ωB97X-D3(BJ) predicts that gaseous H2NO⁻ (singlet, anion of: aminoxyl radical) has a N-O distance of 1.425 Å, a N-H distance (center to ligand) of 1.029 Å, a H-N-H angle of 102 degrees and a H-N-O angle of 107 degrees.
ωB97X-D3(BJ) gives the product complex of the gas-phase oxygen transfer Ir(MeCp) + N2O → IrO(MeCp) + N2 (triplet electronic state) a N-O distance (bond that the reaction breaks) of 3.59 Å, a N-O Mayer bond order (bond that the reaction breaks) of 0.02, a Ir-O distance (bond that the reaction forms) of 1.82 Å and a Ir-O Mayer bond order (bond that the reaction forms) of 1.44.